| Crystal | Space group | System | Method | Remark | net spin magnetisation per cell [Bohr magnetons] | Largest local magnetic moment (spin contribution) [Bohr magnetons] |
|---|---|---|---|---|---|---|
| Gd2Ge2O7 | P1 | neutral Gd vacancy (site 2 of 4), 44-atom cell | DFT (PBEsol) | doubtful | 48 | 6.885 |
| MnLi2Br5 | #8 | Cd replacing Mn, on 1 of 4 sublattice sites | r²SCAN+rVV10 | - | 3 | 3.870 |
| ordered AlP0.4As0.4Sb0.2 | #160 | C replacing P (site 1 of 2), on 1 of 8 sublattice sites | r²SCAN+rVV10 | doubtful: the moment doesn't fit the electron count, so bands are partly filled on this k-mesh | 0.556 | 0.065 |
| monoclinic WO3 | #14 | In replacing W (site 2 of 2), on 1 of 8 sublattice sites | DFT (r2SCAN) | doubtful | 0.072 | 0.016 |